At the r2SCAN+rVV10 level, the reaction OH* + BuSH → SBu* + H2O (BuSH = butanethiol) on OH-covered wurtzite CoO(0001) (5.7 bridging OH/nm²) as a model for the native oxide on Co (1.40 nm² cell) (remark: not checked against measurements) shows a ΔE, separated reactants → adsorbed products of -1.32 eV, a reaction energy including product desorption, relative to the separated reactants of -0.52 eV and a ΔE_des (gaseous product) of 0.80 eV.
At the B2GP-PLYP-D3(BJ)//ωB97X-D3(BJ) level, the gas-phase ion-pair formation e⁻ + MoCpH(CO)2 → MoH(CO)2⁺ + Cp⁻ + e⁻ (remark: not checked against measurements; a ground state's spin is unsure) shows a thermochemical reaction threshold ΔE(0 K) of 10.35 eV.
At the rev-vdW-DF2//r2SCAN+rVV10 level, acetylacetone (enol) adsorbed on GaN(0001), with OH on three in four of the top Ga atoms and H2O on the rest (coverage 0.95 per nm², intact) (remark: not checked against measurements; the slab has an unscreened polarization field; the surface is metastable, as it has a lower form) shows an energy of adsorption, negative when adsorption is favorable of -0.61 eV.
According to ωB97M-V/C-PCM//B3LYP-D4, Si–Si bond rupture on H₂O attack in aqueous medium (silicon represented by the cluster Si(SiH3)2F–SiH3) (3 further explicit waters, in pure water, associative path) (remark: this method missed its lab check) has a Gibbs free energy barrier at 25 °C (largest rise from the reactants or any preceding minimum) of 115.3 kJ mol⁻¹ and a log10 of the per-bond transition state theory rate in s⁻¹ at 25 °C in pure H2O of -7.4.
According to PBEsol + Boltzmann transport with a constant mean free path, SrNiGe2 in Cmcm, no. 63 (r2SCAN structure, axes c < a < b) (remark: not checked against measurements) has a [ρ(B) − ρ(0)]/ρ(0) (orbital, B ⊥ J, mean of three axes, Bλ = 100 T nm) of 2.0 %, a [ρ(B) − ρ(0)]/ρ(0) (orbital, B ⊥ J, mean of three axes, Bλ = 1000 T nm) of 56 %, an orbital Δρ/ρ (B ∥ I, three-axis average, Bℓ = 100 T nm) of 0.96 % and an orbital Δρ/ρ (B ∥ I, three-axis average, Bℓ = 1000 T nm) of 20 %.
At the PBE0-D3(BJ) level, the gas-phase reaction TaCl3(NH2)2 → TaCl3(NH2) + NH2 (remark: not checked against measurements) shows a bond dissociation enthalpy, ΔH_298 of 346.8 kJ mol⁻¹ and a reaction entropy at 298 K and 1 bar of 183 J/(mol K).
According to RPBE//r2SCAN+rVV10, the etch step *HfF2 + *O + HF(g) + H2O(g) → *HfF2-F + *O-H + H2O(g) (HF splitting its H-F bond over HfF2 and O, with H2O as the proton's relay) on fluorinated monoclinic HfO2(001), with 7.6 bridging F per nm² (1.06 nm² cell) (remark: not checked against measurements; the surface is metastable, as it has a lower form) has a joint adsorption energy of both molecules prior to reaction, with negative values for bound states of -1.08 eV, a reaction energy at infinite separation of both reactants and products of -0.99 eV, a reaction energy from the separated reactants to the adsorbed products, before desorption of -1.34 eV and an energy to desorb the gaseous product of 0.35 eV.
According to transition-state theory on r2SCAN+rVV10, the reaction [C5H7O2]* + MoO2Cl2 → Cl* + [C5H7O2]MoO2Cl* at a full inhibitor layer of acetylacetone (enol) (bound by Hacac → C5H7O2* + ½ H2; 2.7 per nm²) on bare Co(0001) (1.47 nm² cell, gas at 10 Pa) (remark: not checked against measurements; a structure isn't fully relaxed; from a constrained structure, not a true saddle; the adsorbed precursor is ionized, so this holds only at about one per cell; the product can fall back, so it assumes a further step that takes 1 s; with estimated vibrations) has a common logarithm of the net per-site reaction rate in s⁻¹ at 250 °C, competition from other reactions ignored of -9.1, a common logarithm of the net per-site reaction rate in s⁻¹ at 400 °C, competition from other reactions ignored of -10.0 and a common logarithm of the net per-site reaction rate in s⁻¹ at 550 °C, competition from other reactions ignored of -10.6.
At the ωB97M-V/SMD//B3LYP-D4 level, the aqueous oxidation of the Si-C bond of Si(OSiH3)3-CH3 (a cluster model of a low-k organosilicate) by HO2⁻ (3 further explicit waters, etchant at 1 mol/L, multistep oxidation) (remark: this method missed its lab check; probably too high, as this functional overestimates saddles with a long O-O bond) shows a ΔE‡_elec(gas) contribution to ΔG‡ (25 °C) of -5.0 kJ mol⁻¹, a contribution of implicit solvation to the free energy of activation at 25 °C of 64.0 kJ mol⁻¹, a ZPE correction to the activation free energy at 25 °C of 6.3 kJ mol⁻¹, a thermal enthalpy component of the free energy barrier at 25 °C of -0.3 kJ mol⁻¹ and a −TΔ‡S (25 °C) of 55.8 kJ mol⁻¹.
At the GGA-PBEsol level, the hop of a host Ca atom into an adjacent Ca vacancy in CaSi in Cmcm, no. 63 (3.83 Å jump with fractional vector -0.5, -0.22, -0.5) (remark: not checked against measurements) shows a forward hop barrier of 1.22 eV.
At the r2SCAN + a Boltzmann size-effect model level, CsCl-type MgRh (averaged over orientations, single crystal with fully diffuse surfaces) (remark: not checked against measurements; its bulk resistivity comes from a calculation that missed its lab check) shows a thin-film resistivity at 295 K and 5 nm thickness of 11.2 micro-ohm cm, a thin-film resistivity at 295 K and 10 nm thickness of 7.91 micro-ohm cm, a thin-film resistivity at 295 K and 20 nm thickness of 6.07 micro-ohm cm and a thin-film resistivity at 295 K and 50 nm thickness of 4.91 micro-ohm cm.
According to GGA-PBEsol, polar orthorhombic (Pca21) ZrO2 with Ti on 6.25% of the cation sites ((001) film at +2% biaxial strain, one quasi-random Zr30Ti2O64 cell, uniform polarization reversal with oxygen crossing the cation planes, through Pbcm) (remark: not checked against measurements) has an energy barrier to polarisation reversal, ΔEb of 140.6 meV per formula unit, an energy of the polarization-reversed state with respect to the starting state, for a fixed dopant arrangement of 0.2 meV per formula unit and a ½ΔP on switching, c-axis component of 73.9 μC/cm².
According to RPBE//r2SCAN+rVV10, the removal of one surface atom as GaCl(g) on initially clean GaAs(110) after adsorption of 3.0 Cl atoms per nm² (1.35 nm² cell) (remark: not checked against measurements; a rebuilt layer, which a real surface needn't reach; an upper bound) has an E_rem, lowest value among the sites found, any ligands sourced from the surface of 1.62 eV.
According to rev-vdW-DF2, the elementary step Sc(CH3CH(CH2)CH3)Br2* + H* → ScBr2* + CH3CH(CH3)CH3* over Al3Sc(111) with mixed Al/Sc termination (remark: this method missed its lab check; the saddle is only one stage's, and another may be higher; DFT didn't follow the whole path) has an activation energy Ea (reference: reactants adsorbed separately) of 0.73 eV.
According to GGA-PBEsol, perovskite SrTiO3 with 1 La for Sr and 1 Al for Ti in 4 formula units (lowest arrangement found, (001) film at -2% biaxial strain, space group P2, pseudocubic axes a ≤ b) (remark: the same calculation in PBEsol on the r2SCAN+rVV10 structure missed its lab check; for one orientation of the dopants) has an ε∞,aa of 5.66, a high-frequency dielectric constant along b of 5.79 and a clamped-ion dielectric constant in the c direction of 5.66.
At the LDA level, La-substituted wurtzite GaN (25% cation-site substitution) (stress-free, one quasi-random Ga36La12N48 cell) (remark: not checked against measurements) shows a thickness-extensional coupling factor squared, k_t² of 3.4 %.
According to ωB97X-D3(BJ), gaseous Ge(NH2)⁻ (triplet, anion of: amidogermanium) has a Ge–N distance of 1.961 Å.
At the RPBE ΔSCF on r2SCAN+rVV10 geometries level, a surface Al atom (bonded to 6 Ru and 3 Al, and to Cl of the adsorbate; level with the adsorbate-free surface's top heavy atom; one of 2 alike) beside reacted GeCl4 (split into ClGe (on Ru) and 3 × Cl (on Al and Ru)) on RuAl(110) (clean surface) (coverage 1.00 per nm²) (remark: its lab check passed, but had no case like this; its calibration, in a metal, may not carry over; other products may be lower) shows an Al 2p3/2 BE (vs. EF, one-point calibration to experiment) of 72.38 eV.
According to r2SCAN with semicore states, an O atom (bonded to 1 In, 1 Ga and 2 Zn at 1.93 to 2.15 Å) in amorphous InGaZnO_x (In/Ga/Zn molar ratio 2/2/1) (defect-free, quenched sample 5) (remark: such values missed their lab check; a learned potential made the glass) has an oxygen-17 quadrupolar coupling C_Q of -1.61 MHz.
According to r2SCAN+rVV10, one NH3 molecule in a-Si:H with 10 at.% H (H12Si108 model) (at one cell's lowest site, centred 1.62 Å from the nearest atom of the undisturbed glass, closest contact N to Si 1.90 Å, at rest) (remark: a learned potential made the glass; bonds of the glass change) has a highest harmonic frequency of the guest (host atoms fixed) of 3410 1/cm, a 2nd highest harmonic normal-mode frequency of the gas species with the glass network fixed of 3370 1/cm, a 3rd highest harmonic eigenfrequency of the guest with the glass immobilised of 3300 1/cm, a rigid-host harmonic frequency ω of guest mode 4 (in descending order of frequency) of 1580 1/cm, a rigid-host harmonic frequency ω of guest mode 5 (in descending order of frequency) of 1560 1/cm and a rigid-host harmonic frequency ω of guest mode 6 (in descending order of frequency) of 1340 1/cm.
According to RPBE//rev-vdW-DF2, the reaction Ru(cyclo[C(CH2CH2)CHCHCHCHCH])(chd)* → Ru(chd)* + cyclo[C(CH2CH2)CHCHCHCHCH]* on Ru(10-15) (chd: 1,3-cyclohexadiene) (remark: a bond is so stretched that an adsorbate may be little more than its pieces; no saddle, and the path may rise further; the top lies below the separated reactants or products) has an E_max(proposed path) − E(adsorbed reactant) of -0.04 eV.
According to r²SCAN, a Ga vacancy near the interface of Al2O3 on GaN(0001) (3.4 Å into the GaN from interface 1, the Ga face, (0001), of GaN against Al2O3, at a site bonded to 4 N, Fermi level at the VBM of GaN, against α-Ga) (remark: one site in one model; the defect moves or rebonds away from this site; includes a wider rearrangement of the stack; not checked against measurements) has a defect formation energy in charge state +1 of 7.07 eV.
At the RPBE//rev-vdW-DF2 level, the reaction of adsorbed SiH4 with adsorbed Cl to form adsorbed SiH3 and adsorbed HCl on the (110) surface of CsCl-structured RuSi terminated by both Ru and Si (remark: no saddle was found on the path; the top lies below the separated reactants or products) shows an E_max(proposed path) − ΣE(separately adsorbed reactants) of 0.58 eV.
At the r2SCAN+rVV10 level, W adatom on free-standing graphene with a 21.8° tilt grain boundary of pentagon-heptagon pairs (where it lands) (remark: the spin state depends on the k-mesh) shows a μ_W (Hirshfeld) of 4.11 μB and a total spin moment of the cell of 4.13 μB.